## PbLiCsGeO4 in No. 36
DFT-r2SCAN results
net spin moment: 0.00 Bohr magnetons per atom

## stannite GaZn2CuSe4 in No. 121
DFT-HSE06 results
net spin moment: 0.00 Bohr magnetons per atom

## Ge3Br2Cl4 in P-1
r²SCAN+rVV10 results
net spin moment: 0.00 Bohr magnetons per atom

## Al5Pt3Si in No. 129
DFT-r2SCAN results
net spin moment: 0.00 Bohr magnetons per atom